- Mg₂ScNbN₄ (P2/m): DFT (r2SCAN) EFG tensor eigenvalue V_zz for Sc 0.76 ×10²¹ V/m², EFG asymmetry parameter η at the Sc site 0.15, magnitude of the Sc quadrupole coupling constant 4.04 MHz, highest Sc NQR frequency 0.864 MHz, EFG tensor eigenvalue V_zz for Nb -7.69 ×10²¹ V/m², EFG asymmetry parameter η at the Nb site 0.03